With r²SCAN, we obtain for an extra Ni atom in amorphous SiO2 with one OH group to six Si (charge 0, mean over cells' lowest sites) (remark: the glass is a bond-switching model) a Bader charge of Ni of 1.15 e and a net spin moment of 2 μB.